Calculated properties

When subsurface interstitial H under the Si/Ti-terminated C54-TiSi$_2$(131) surface (axes a < b < c, the most weakly bound atom of an adsorbed layer of 9.5 H atoms/nm² (7 per cell), with the others left on the surface, most stable site up to 2.15 Å deep) is calculated with rev-vdW-DF2, the H vibrational frequency (lowest of three modes, frozen lattice) is 405 cm-1, the median of the three hydrogen vibration frequencies in the rigid-lattice approximation is 1028 cm-1 and the frequency ν of the stiffest of the three localized H modes with the host held fixed is 1386 cm-1.

When the transition state for diffusion of H into the Al-terminated γ-TiAl(110) surface (indices of the four-atom cell, the most weakly bound atom of an adsorbed layer of 10.2 H atoms/nm² (7 per cell), with the others left on the surface, between its most stable site on the surface and that up to 2.15 Å deep) is calculated with rev-vdW-DF2 (remark: rough, as the saddle is mainly a motion of other atoms), the vibrational wavenumber of H in the frozen host (lower of two modes normal to the path) is 1357 cm-1 and the H local vibrational mode (LVM) frequency, higher of two normal to the migration path, host frozen is 1510 cm-1.

When the transition state of hydrogen in-diffusion at the aluminum-terminated Al$_3$Ti(110) surface (10.0 hydrogen adatoms per square nanometer (7 per cell), all left on the surface but the most weakly bound, which is between its best surface site and its best buried site no deeper than 2.15 Å) is calculated with rev-vdW-DF2, the vibrational wavenumber of H in the frozen host (lower of two modes normal to the path) is 871 cm-1 and the H local vibrational mode (LVM) frequency, higher of two normal to the migration path, host frozen is 1905 cm-1.

When an additional H atom in a-TaC (strongest binding site in one cell, Ta neighbor distances 1.97/2.02/2.03 Å) is calculated with r²SCAN (remark: a learned potential made the glass), the H vibrational frequency (frozen host, lowest of three modes) is 819 cm-1, the H local vibrational mode (LVM) frequency (middle of three, fixed host) is 1161 cm-1 and the frequency of the highest of three localized H vibrations with the host held fixed is 1190 cm-1.

We ran rev-vdW-DF2 on an adsorbed H atom on CoSi$_2$(110) with mixed Co–Si termination (least tightly bound of 8 adsorbed H per cell (9.9 per nm²), on its energetically most favorable site, with the others kept on the surface) (remark: metastable, as a structure with another adatom moved lies lower) and found that its H vibrational frequency (lowest of three modes, frozen lattice) is 632 cm-1, its median of the three hydrogen vibration frequencies in the rigid-lattice approximation is 931 cm-1 and its frequency ν of the stiffest of the three localized H modes with the host held fixed is 1413 cm-1.

We ran rev-vdW-DF2 on atomic H on the N-terminated ε-TaN(10-11) surface (least tightly bound of 8 adsorbed H per cell (9.5 per nm²), on its energetically most favorable site, with the others kept on the surface) and found that its H vibrational frequency (lowest of three modes, frozen lattice) is 696 cm-1, its median of the three hydrogen vibration frequencies in the rigid-lattice approximation is 774 cm-1 and its frequency ν of the stiffest of the three localized H modes with the host held fixed is 3266 cm-1.